Simulation summary

EAM (force field) predicts that Co7Fe2Pt3 (No. 12) has a bulk modulus of 186 GPa.